First-principles data

With LDA, we obtain for the (11-20) surface of ZnAl4As4Se (space group R3m) (8.0 Å film) an ionization potential of 5.60 eV.
With LDA, we obtain for the (100) surface of HfO2 (space group Pmn21) (8.5 Å film) an ionization potential of 5.61 eV.
Calculations on a neutral vacant tin site (next to 4 S and 2 Se) in a sheet of SnSSe (periodic cell with 24 atoms) with LDA yield an ionization potential of 5.95 eV.
Calculations on a two-dimensional crystal of InAsS3 with LDA yield an ionization potential of 6.09 eV.